With HSE06, we obtain for Na2CO2(C2O4) (C2/m) a magnetization M of 0.00 μ_B/atom.
Calculations on WO2(TeO3) (P-1) with r2SCAN+D4 yield a magnetization M of 0.00 μ_B/atom.